First-principles data

compound	system	functional	remark	result
O diffusion along the coincidence interface of Ir(111) with Si-terminated 3C-SiC(111)	4:3 supercell match, relative rotation 30°, with the strain (1.9% and 1.9%) applied to SiC	GGA-PBEsol	the same calculation in r2SCAN missed its lab check; an idealized interface	O interstitial migration barrier along [-101] 1.69 eV; O interstitial migration barrier along [1-21] 1.69 eV
O diffusion in the Al bulk	-	GGA-PBEsol	the same calculation in r2SCAN missed its lab check	energy barrier for interstitial O migration 1.04 eV
O migration along the N-terminated Rh(111)/TiN(111) coincidence interface	16:13 supercell match, relative rotation 13.9°, with the strain (-0.4% and -0.4%) applied to TiN	r²SCAN	this method missed its lab check; an idealized interface; metastable, as the host can rebuild around the defect	O interstitial migration barrier along [-101] 1.21 eV; O interstitial migration barrier along [1-21] 1.21 eV
O diffusion along the Σ19 (331)[1-10] symmetric tilt grain boundary in fcc Cu	-	r²SCAN	this method missed its lab check	O interstitial migration barrier along [1-10] 0.16 eV; O interstitial migration barrier along [11-6] 1.21 eV
O GB diffusion in bcc Ta (along the Σ3(111)[1-10] STGB)	-	RPBE	the same calculation in r2SCAN missed its lab check	O interstitial migration barrier along [1-10] 1.69 eV; O interstitial migration barrier along [11-2] 1.69 eV